Simulation summary

Q: What does r²SCAN give for Ti15MnC10 (space group #160)?
A: The shear modulus is 120 GPa and the Young's modulus is 291 GPa.